compound, space group, case, theory, remark, result
uncoated RuO2(110) substrate, -, "ordered monolayer of the thiol C6H6S (R-SH → RS* + H*, R = phenyl, H* on a surface anion), molecular coverage 5.1 nm⁻², 2 per periodic cell", optB88-vdW on rev-vdW-DF2 geometries, "not checked against measurements; r2SCAN+rVV10's magnetism here may be an artefact; without spin, though the layer may be magnetic", "average reaction energy per adsorbate (uncoated surface and gas as reference, negative = favourable) -2.12 eV"
the reaction Al(CH3)2Br* → Al(CH3)2* + Br* on Al-terminated D023-ZrAl3(110), -, -, optB88-vdW//rev-vdW-DF2, the same calculation in rev-vdW-DF2 missed its lab check, "ETS − EIS, with the adsorbed reactant as initial state 0.04 eV; transition-state energy relative to the gas-phase reactant -1.44 eV"
reaction Al(CH3CH(CH2)CH3)I* → AlI* + CH3CH(CH2)CH3* on Al/Cu-terminated θ-CuAl2(101), -, -, RPBE//rev-vdW-DF2, this method puts whole depositions too far uphill, ΔE_rxn (species adsorbed separately) -0.05 eV
ruthenium monosilicide, Pm-3m, "shear plane (110), shear direction [001], constant isotropic confining pressure 4 GPa, all other stresses relaxed, stress and strain zeroed after pressurization", RPBE, not checked against measurements; in r2SCAN an instability sets in before the peak, "τ_ideal (true shear stress, first peak) 15.9 GPa; engineering shear strain γ at the ideal shear strength 31.5 %"
"bond-breaking step BH3* → BH2* + H* on chlorine-precovered ruthenium (0001), 6.9 Cl nm⁻²", -, slab cell with a surface area of 1.02 nm², harmonic transition-state theory on RPBE//rev-vdW-DF2, the saddle has no imaginary mode on a rigid slab; any barrier to entering the layer is left out; the saddle is mainly another motion than the bond's breaking, "log10 of the probability of reaction per impinging gas molecule at 300 °C, provided the layer does not block it 0.0"
amorphous InGaZnO4 with 6.9 OH per nm², -, "loss peak (mostly the O-H stretch of OH bonded to Ga and In) in the infrared difference spectrum (after less before, reacting groups only, field normal to the surface, 20 cm-1 line width) of the step O-H* + Si(OEt)4 → O-Si(OEt)3* + EtOH, 1.2 nm² cell", r2SCAN+rVV10, "not checked against measurements; one small patch, and a learned potential made the glass; the product may have lower forms", IIR lost per cell (one line of equal height) 13 km/mol
oxygen vacancy (V_O) in amorphous indium tantalum oxide with In:Ta = 5:1, -, mean value over the sites, r2SCAN, "a learned potential made the glass; not checked against measurements; the RPA puts such levels lower in energy; single trapped electrons weren't searched, and may be lower in hybrids; at some sites another trap is over 1 eV lower", "trap depth of ε(+2/0) below the CBM, no hop between the two charge states -0.15 eV"
amorphous phase of In-Ga-Zn-O with 5:1:3 cation stoichiometry, -, "O atom (bonded to 3 In and 1 Zn; to 4 In without the defect; 2.65 Å from the defect) at an O vacancy holding one H (charge -1; as H on metal; the missing O was bonded to 2 In and 2 Zn; nearest metals Zn at 1.7 Å, Zn at 2.0 Å, In at 2.3 Å, In at 2.4 Å and Ga at 3.5 Å)", r2SCAN, "not checked against measurements; a learned potential made the glass; it may ionize in a larger cell; metals trap two of the electrons, and in HSE06 such forms are almost never as stable as charge +1; without the cell's charged background, about 0.2 eV higher per unit of positive charge; with the core hole its sign may differ", "initial-state contribution to the O 1s binding energy shift from the average over O atoms in the defect-free film 0.04 eV; initial-state contribution to the O 1s binding energy shift, referenced to the same atom with no defect present 0.01 eV"
silicon, Fd-3m, "interstitial Ni at the full screw dislocation core, Burgers vector 1/2⟨110⟩, line along ⟨110⟩, core structure: glide set, reconstructed with a double period, one defect per 15.4 Å of line", dielectric-dependent r2SCAN hybrid on r2SCAN geometries, the same calculation in r2SCAN missed its lab check, "dislocation binding energy of the defect with charge 0, positive if attractive 0.70 eV"
diffusion of the pair of substitutional C and a vacancy on N sites in bulk WC-type TaN, -, -, PBEsol, not checked against measurements, E_mig 4.08 eV
oxidation of the Si–H bond in the silicon cluster model Si(SiH3)3–H by HO2⁻ in aqueous solution, -, "2 extra explicit H2O, [etchant] = 1 M, multistep oxidation pathway", ωB97M-V/SMD//B3LYP-D4, this method missed its lab check, "relative Gibbs energy of the pre-reactive complex (25 °C, separated reactants as zero) 28.6 kJ mol⁻¹; free energy of the Si–O bond-forming transition state TS1 relative to the isolated reactants at 25 °C 33.4 kJ mol⁻¹; Gibbs free energy change for forming the intermediate adduct from the separated reactants at 25 °C 28.4 kJ mol⁻¹; relative Gibbs energy of the post-reaction complex (25 °C, separated reactants as zero) -403.2 kJ mol⁻¹"
gaseous RuCpCl(CO), -, name: carbonylchloro(cyclopentadienyl)ruthenium, G0W0@ωB97X-D3(BJ)//ωB97X-D3(BJ), not checked against measurements, "binding energy of occupied level 19, counted from the highest, with levels of like energy grouped 28.1 eV; binding energy of occupied level 20, counted from the highest, with levels of like energy grouped 34.6 eV"
reaction AlH(CH3)2* → AlH(CH3)* + CH3* on Al-terminated γ-TiAl(110) precovered with 7.3 I per nm², -, slab cell with a surface area of 1.37 nm², r2SCAN+rVV10//rev-vdW-DF2, "the same calculation in rev-vdW-DF2 missed its lab check on clean surfaces' barriers; the surface itself rearranges; the layer rearranges into a lower form than its reference; an adsorbed state may be short-lived; the layer has a lower arrangement that the search missed; the barrier may be too high, as the path starts above the reactants' lowest state; counts from the reactant's rearranged layer; the top may be too high, as its layer is in a higher form than the reactant's; the search may have missed a lower arrangement of the layer; may include a further rebuilding of the surface; no saddle was found on the path; the slab's lower magnetic state isn't used", Ea along the proposed path (from the adsorbed reactant) 0.94 eV
V_N defect in the interface region of Al2SiO5 on GaN(0001), -, "4.1 Å inside GaN from its Ga-polar (0001) interface with Al2SiO5 (interface 1), bonded to 4 Ga", TASK, one site in one model; shallow levels aren't counted, thermodynamically stable charge state for EF at the GaN valence band maximum 1 e; stable charge state at the CBM of GaN -1 e
a-SiO2 with 4.1 surface OH sites per nm², -, "band of the bend of CH bonded to two C and Ru (the 3rd highest in wavenumber of 3 such; 5 modes per cell) at the reacting site before the step O-H* + O-Ru(EtCp)* → (O)2Ru* + EtCpH (earlier: Ru(EtCp)(dmpd) binds at O-H and loses dmpd as Hdmpd; dmpd = 2,4-dimethylpentadienyl), 1.5 nm² per periodic cell", PBEsol, "not checked against measurements; one small patch, and a learned potential made the glass; rough, from few k-points", "absolute IR intensity A per cell (E ∥ surface, both directions summed) 30 km/mol"
amorphous In-Ga oxide (In:Ga = 1:2), -, "O atom (bonded to 1 In and 2 Ga; 1.65 Å from the defect) at interstitial H (charge +1; as a hydroxyl; nearest metals Ga at 2.3 Å, Ga at 2.5 Å, Ga at 2.6 Å, In at 2.8 Å and In at 2.9 Å)", LAK on r2SCAN geometries, "such values missed their lab check; a learned potential made the glass; the sign means little, as η is near 1", ¹⁷O NMR quadrupolar coupling parameter C_Q 3.21 MHz
uncoated AlN(10-10) substrate, -, "ordered monolayer of the carboxylic acid C9H18O2 (R-COOH → RCOO* + H*, R = octyl, H* on a surface anion)", rev-vdW-DF2, this kind of calculation missed its lab check, SAM packing density with the lowest energy per adsorbate (2.59 vs 3.24 vs 4.32) 3.24 molecules/nm²
rhombohedral BaTiO3, R3m, Ag on Ti's site, DD-RSH-CAM, -, photoluminescence linewidth at room temperature for recombination of a conduction-band electron with the defect in charge state -2 0.74 eV
4H-silicon carbide, -, "Rh dopant on a Si site, 4H polytype, charge -1, spin 1, on the hexagonal site of Si, about Cs symmetry, nucleus: C with 4 Si at 1.87 to 1.89 Å, 4.77 Å from the atom with the most spin, mean of 2 alike", HSE06, the ground state is unsure, ¹³C Fermi contact term a 8.47 MHz; dipolar ¹³C hyperfine coupling constant T (A∥ = a_iso + 2T) 0.78 MHz; Voronoi atomic spin population ρ 0.015 electrons; PAW-sphere s spin population of the atom 0.003 electrons; p contribution to the site's PAW-sphere spin magnetisation 0.007 electrons
"gallium zinc oxide (amorphous, 1 Ga per 2 Zn)", -, "O atom (bonded to 4 Zn at 1.92 to 2.10 Å), quenched sample no. 5, free of defects", r2SCAN with semicore states, such values missed their lab check; a learned potential made the glass, ¹⁷O NMR quadrupolar coupling parameter C_Q 2.59 MHz
"gallium zinc oxide (amorphous, 5 Ga per 1 Zn)", -, "O atom (of a hydroxyl; neighbours Ga at 2.02 Å (which has 5 O), Ga at 2.04 Å (5 O); H at 0.967 Å; 0.97 Å from the defect) at interstitial H (charge -1; as a hydroxyl; nearest metals Ga at 2.4 Å, Ga at 2.5 Å, Ga at 2.9 Å, Ga at 3.0 Å and Ga at 3.2 Å)", LAK on r2SCAN geometries, such values missed their lab check; a learned potential made the glass; metals trap two of the electrons; includes a lasting rearrangement of the glass, ¹⁷O NMR quadrupolar coupling parameter C_Q -7.51 MHz; EFG asymmetry parameter η 0.12
H3O⁺-assisted In–P bond oxidation by H2O2 in aqueous solution for the In(OH)2(H2O)-PH2 cluster model of InP, -, stepwise oxidation by 1 molar preassociated etchant with 3 added explicit waters, PBE0-D3(BJ)/SMD//B3LYP-D4, "this method missed its lab check; the metal has fewer neighbors than in many solids, so may react far more easily than its film; the metal may hold too few waters; ωB97M-V's barriers on metals are below measured ones", Gibbs free energy barrier at 25 °C (largest rise from the reactants or any preceding minimum) 96.6 kJ mol⁻¹
amorphous Ta2O5 with 4.7 OH per nm², -, "N atom (in C8H20N2OTa; bonded to C and Ta) of the adsorbed product of the step O-Ta(NtBu)(NEt2)2* + H2O → O-Ta(NtBu)(NEt2)(OH)* + HNEt2 (earlier: Ta(NtBu)(NEt2)3 binds at O-H and loses NEt2 as HNEt2), coverage 0.79 per nm²", r2SCAN ΔSCF on r2SCAN+rVV10 geometries, "not checked against measurements; one small patch, and a learned potential made the glass; the surface is metastable, as it has a lower form; the product may have lower forms", core-level N 1s binding-energy shift (relative to N bonded to C and Ta in gaseous Ta(NtBu)(NEt2)3) 0.07 eV; initial-state part of the N 1s shift (relative to N bonded to C and Ta in gaseous Ta(NtBu)(NEt2)3) 0.73 eV; final-state (screening) part of the N 1s shift (relative to N bonded to C and Ta in gaseous Ta(NtBu)(NEt2)3) -0.66 eV
gaseous MoCl4(NH2), -, name: amidotetrachloromolybdenum, G0W0@ωB97X-D3(BJ)//ωB97X-D3(BJ), not checked against measurements, "binding energy of occupied level 13, counted from the highest, with levels of like energy grouped 13.7 eV; binding energy of occupied level 14, counted from the highest, with levels of like energy grouped 14.0 eV; binding energy of occupied level 15, counted from the highest, with levels of like energy grouped 14.1 eV; binding energy of occupied level 16, counted from the highest, with levels of like energy grouped 14.4 eV; binding energy of occupied level 17, counted from the highest, with levels of like energy grouped 15.5 eV; binding energy of occupied level 18, counted from the highest, with levels of like energy grouped 18.3 eV"
niobium disilicide, P6222, "Os dissolved, element-rich limits at μi = μi(pure element) or where a vacancy formation energy reaches zero, other compounds neglected", RPBE on r2SCAN geometries, not checked against measurements, "activation energy for interstitial diffusion at equilibrium under Nb-rich conditions, referenced to the most stable site 3.47 eV; activation energy for interstitial diffusion at equilibrium under Si-rich conditions, referenced to the most stable site 5.05 eV"
"single Ti adatom on NH-covered TiN(111) (θ_NH = 1 ML, occupying the next N layer's sites)", -, -, r2SCAN+rVV10, this method missed its lab check on metal adatoms; it has partly or wholly broken a bond of the surface; an idealized termination, "Ead, free-atom reference (negative for exothermic adsorption) -5.839 eV"
hydrogenated amorphous silicon carbonitride (SiCN:H) with 21% H (modelled as Si46N32C26H28), -, "reaction Si-N + H2 → Si-H + H-N of one molecule with one Si-N bond, lowest found in a search over such bonds", r2SCAN on r2SCAN+rVV10 geometries, "barely checked against measurements; the glass is a bond-switching model; this glass's gap and easiest reactions may be those of defects; probably about 0.2 eV too low, to judge by coupled cluster on molecules", transition-state energy relative to the gas-phase molecule and pristine glass 1.24 eV
m-zirconia, -, "complex of a N dopant on an O site and a N dopant on an O site, charge +3, spin 1/2, on the O site with 3 Zr at a mean 2.09 Å and the O site with 3 Zr at a mean 2.09 Å, about C1 symmetry, nucleus: O with 4 Zr at 2.05 to 2.34 Å, 3.64 Å from the atom with the most spin", r2SCAN on HSE06 geometries, in a test radical the isotropic part was over 25% off the all-electron value, isotropic part of the ¹⁷O hyperfine tensor -4.85 MHz; ¹⁷O anisotropic hfi parameter (A∥ − a)/2 -2.06 MHz
"bare tetragonal SrTiO3(001), SrO-ended", -, "ordered monolayer of the alcohol C8H18O (R-OH → RO* + H*, R = octyl, H* on a surface anion), 4.95 molecules per nm², 3 per cell", rev-vdW-DF2, this kind of calculation missed its lab check, "monolayer thickness (top atom of the uncoated surface to top atom of the molecules, excluding H) 10.4 Å"
bare rutile TiO2(110), -, "ordered monolayer of the sulfonic acid C10H5F17O3S (R-SO3H → RSO3* + H*, R = 1H,1H,2H,2H-perfluorodecyl, H* on a surface anion), molecular coverage 3.49 nm⁻², 2 per periodic cell", rev-vdW-DF2, this kind of calculation missed its lab check; sensitive to the slab's thickness; such tilts were far too large, average tail tilt angle from the surface normal 18 °
Al3Cu2, P-3m1, "freestanding 1.43 nm thick membrane with (11-20) surface orientation, made, 7-layer slab at 300 K, current in the [1-100] direction", RPBE on rescaled r2SCAN geometries, not checked against measurements, ballistic conductance per unit width 9.37 G₀/nm; ballistic electrical conductance divided by cross-section area 0.497 ×10¹⁵ S/m²; ballistic conductance per unit area relative to bulk 0.803; CRTA conductivity divided by the bulk value at identical τ 0.628
amorphous Al2O3 capacitor with W(110) electrodes and 6.2 excess O atoms per nm², -, Al atom (bonded to 4 O at 1.75 to 1.91 Å and 1 F at 1.81 Å; bonded to the added F; 3.0 Å into the amorphous Al2O3 from the electrode's outer plane) at F on O's site (1.8 Å into the amorphous Al2O3 from the electrode's outer plane) in a stack, LAK ΔSCF on r2SCAN geometries, "atoms' shifts narrowly missed their lab check; one small model of the interface; the stack has a lower, rebuilt form; includes a wider rearrangement of the stack; atoms move off their sites; the shift's zero is unsure by a few tenths of an eV; the frozen core made Al's shifts 12% off in test molecules", Al 2p XPS chemical shift from the mean binding energy 3–5.5 Å from the metal electrode in defect-free amorphous Al2O3 -0.46 eV